Simulation summary

orthorhombic intermetallic Al$_2$Ti in Cmmm, #65, stoichiometric, a < b | RPBE + transition-state theory with r2SCAN vibrations (remark: the same calculation in r2SCAN missed its lab check on diffusion in compounds; a lower path may exist) | E$_a$ of the net-transport (non-tracer) diffusivity of Ti along b at 300 °C: 3.46 eV | log₁₀(D$_b$ / cm² s⁻¹) for net Ti transport at 100 °C (non-tracer): -47.1 | log₁₀(D$_b$ / cm² s⁻¹) for net Ti transport at 300 °C (non-tracer): -30.8 | log₁₀(D$_b$ / cm² s⁻¹) for net Ti transport at 400 °C (non-tracer): -26.3
(10$\bar{1}$4) surface of NiCl$_2$ with one extra NiCl$_2$ unit, reaction Ni(CH3)* + Cl* + CH4(g) → Ni(CH3)2* + HCl(g) at the added Ni atom (originally bonded to 4 Cl), A = 1.44 nm² per surface cell | r2SCAN+rVV10 (remark: not checked against measurements; another spin state is close in energy) | reaction energy of ligand uptake: 1.41 eV
La,Si-codoped m-ZrO$_2$ (P21/c), 6.25% La and 3.12% Si per cation site, compensating V_O on 1.56% of O sites, fully relaxed, single Zr$_{29}$La$_2$SiO$_{63}$ SQS | DFT (LDA) (remark: not checked against measurements) | direction-averaged optical permittivity: 5.16
gas-phase dissociative electron attachment e⁻ + Htriaz → (CH3)2CHNNNH + iPr⁻, parent molecule: 1,3-diisopropyltriazene | ωB97M-V//ωB97X-D3(BJ) (remark: not checked against measurements) | thermodynamic threshold energy at 0 K: 3.59 eV
SiH3(NEt2) adsorbed on amorphous Al2O3 with 7.2 OH per nm², molecular adsorption, coverage 0.90 nm⁻² | r2SCAN+rVV10 (remark: one small patch, and a learned potential made the glass; the surface is metastable, as it has a lower form) | Bader charge on the adsorbate (net, positive for electron loss): 0.02 e | adsorption-induced vacuum level shift: -0.64 eV
reaction SiH2SiH2* → 2 SiH2* on Si-terminated MnP-type RhSi(011) (axes b < a < c) | harmonic transition-state theory on optB88-vdW//rev-vdW-DF2 (remark: the same calculation in rev-vdW-DF2 missed its lab check on barriers) | log10 of the rate constant of the forward reaction in s⁻¹ at 200 °C: 7.4 | log10 of the rate constant of the forward reaction in s⁻¹ at 300 °C: 8.5 | log10 of the rate constant of the forward reaction in s⁻¹ at 400 °C: 9.2 | lg(k$_{rev}$/s⁻¹) at 300 °C, site-normalised, unit coverages: 4.9
single gas-phase pair of neutral Ru and Ag atoms, classical trajectories on the repulsive branch of the lowest potential curve found, Ag impinging on stationary Ru, laboratory impact energy | scalar-relativistic r2SCAN (remark: not checked against measurements) | nuclear stopping cross-section ε$_n$ at an incident energy of 207 eV: 504 eV Å² | nuclear stopping cross-section ε$_n$ at an incident energy of 620 eV: 972 eV Å² | nuclear stopping cross-section ε$_n$ at an incident energy of 2067 eV: 1880 eV Å² | nuclear stopping cross-section ε$_n$ at an incident energy of 6202 eV: 3110 eV Å²
perovskite SrHfO$_3$ with 4 Sr replaced by Ca in a supercell of 8 formula units, one quasi-random cell, stress-free, space group Pm, pseudocubic axes a ≤ b ≤ c, single domain at 0 K and fixed strain | r2SCAN+rVV10 with PBEsol's Born charges and ε∞ (remark: not checked against measurements; the perovskite cell's tilts and polarity may come from its cation order) | effective k value along a over ±1 MV/cm: 32.1 | ΔP$_a$ at E = 1 MV/cm: 2.75 μC/cm2 | energy storage density at 1 MV/cm along the a axis: 1.37 J/cm³
α-cristobalite SiO2(101) with 4.9 single silanols per nm², band of the O-H stretch of weakly hydrogen-bonded OH bonded to Si (2 modes per cell) at the reacting site before the step O-H* + SiMe2(NMe2)2 → O-SiMe(NMe2)2* + CH4, 1.6 nm² cell | r2SCAN+rVV10 (remark: such values missed their lab check in r2SCAN+rVV10) | intensity-weighted band center in the harmonic approximation: 3697 1/cm | harmonic frequency with H replaced by D: 2693 1/cm
4H-SiC, complex of interstitial carbon and scandium replacing silicon (C$_\text{i}$–Sc$_\text{Si}$), 4H polytype, charge -1, Cs symmetry, local vibrational mode: the highest of 3, mainly a stretch of C-C | DFT (r2SCAN) | KE(defect C)/KE(mode): 0.58 | proportion of the vibrational mode's kinetic energy localised on one carbon atom 1.35 Å from the defect's carbon: 0.40 | fraction of the mode's kinetic energy on a Si atom 1.72 Å from the defect's C atom: 0.02 | angle of the mode eigenvector to the crystallographic c axis at the defect's carbon atom: 81 deg
gaseous H2, name: hydrogen | ωB97X-D3(BJ) | r(H-H): 0.744 Å
reaction Ru(acac)* + H* → Ru* + Hacac* on Ru(10-15), Hacac: acetylacetone (enol), acac: acetylacetonate | rev-vdW-DF2 (remark: this method missed its lab check; the saddle is only one stage's, and another may be higher; DFT didn't follow the whole path) | activation barrier from reactants adsorbed at infinite separation: 1.72 eV
Rh(C₂H₅)Cl₂* fragmentation step giving RhCl₂* + C₂H₅* on an Rh(111) slab | rev-vdW-DF2 (remark: this method missed its lab check) | intrinsic activation energy of the surface step, from the adsorbed reactant: 0.53 eV
gas-phase reaction Te(NMe2)2 + NH3 → Te(NH2)(NMe2) + HNMe2 | r2SCAN-D4//PBE0-D3(BJ) (remark: not checked against measurements; the barrier from the reactants' complex may be much higher) | ΔH^‡ at 298 K for one step, referenced to isolated reactants: 55.1 kJ/mol
gas-phase reaction WCl4(OH)2 → WCl3(OH)2 + Cl | PBE0-D3(BJ) | bond dissociation enthalpy (BDE) at 298 K: 228.6 kJ/mol | ΔS$_{rxn}$ at 298 K and 1 bar: 150 J/(mol K)
CH$_3$CH(CH$_3$)OH* dissociation to CH$_3$CH(CH$_2$)OH* + H* at the (110) surface of tungsten | r2SCAN+rVV10//rev-vdW-DF2 (remark: the same calculation in rev-vdW-DF2 missed its lab check) | intrinsic activation energy of the surface step, from the adsorbed reactant: 0.65 eV | apparent activation energy relative to the gas-phase reactant: -0.56 eV